Crystal	Symmetry	Case	Theory	Phonon frequency below which 50% of the heat is carried [cm⁻¹]	Phonon frequency below which 90% of the heat is carried [cm⁻¹]
Sr5Te4Se	I4/mmm	at 300 K	r²SCAN+rVV10	54	97
GeSeS	Pmm2	at 600 K	r²SCAN+rVV10	59	130
MgAlCrO4 spinel	Imma	at 300 K	r²SCAN+U	108	255
Ba3P3N7	P2/c	at 300 K	r2SCAN meta-GGA	50	336
La2CoInO6	P21/c	at 300 K	r²SCAN+U	52	183
Fe2AlB2 MAB phase	-	at 600 K	r2SCAN meta-GGA	161	264
Th3P4-type Th3Sb4	-	at 600 K	r²SCAN+rVV10	44	88
Rb4PbO4	P-1	at 300 K	r2SCAN meta-GGA	26	87
Zn2InTaN4	Pmn21	at 600 K	r2SCAN meta-GGA	60	150
ErAsSe	Pnma	at 600 K	r2SCAN meta-GGA	76	142
MgBe2S3	Cc	at 300 K	r2SCAN meta-GGA	78	227
MgVO3	Cmcm	at 600 K	r²SCAN+U	73	485
Ba2CoNbO6	I4/mmm	at 600 K	r²SCAN+U	89	276
Sn(IO3)4	P-1	at 300 K	r²SCAN+rVV10	44	254
RbPt(SO4)2	P-1	at 300 K	r2SCAN meta-GGA	47	386
Ti3GaC2 MAX phase	-	at 600 K	r2SCAN meta-GGA	143	274
ordered ZnTe0.2Se0.8	I-4m2	at 300 K	r2SCAN meta-GGA	41	96
α-WB	I41/amd	at 600 K	r2SCAN meta-GGA	103	165
ilmenite-type NaBiO3	-	at 300 K	r2SCAN meta-GGA	52	160
K2CoS2	Ibam	at 300 K	r²SCAN+rVV10	49	118
MnPt3O6	Cmmm	at 300 K	r²SCAN+U	66	175
ordered Mg0.25Zn0.75S	I-42m	at 600 K	r2SCAN meta-GGA	47	85
Ba2CuO2Se	P4/mmm	at 600 K	r2SCAN meta-GGA	70	207
CoScTe	F-43m	at 600 K	r2SCAN meta-GGA	95	145
SbSiTe3	R-3	at 600 K	r²SCAN+rVV10	27	70
ordered In0.25Al0.75P	P-43m	at 300 K	r2SCAN meta-GGA	66	180
Cu3TaTe3Se	R3m	at 600 K	r²SCAN+rVV10	32	57
BaNiAtO6	C2	at 300 K	r²SCAN+U	55	136
spinel CuFeCr4S8	-	at 300 K	r2SCAN meta-GGA	56	145
Ag2HgGeTe4	I-4	at 300 K	r²SCAN+rVV10	24	79
Mn3PdO8	R-3m	at 300 K	r²SCAN+U+rVV10	110	231
Al2Si2O7	C2/c	at 600 K	r2SCAN meta-GGA	86	331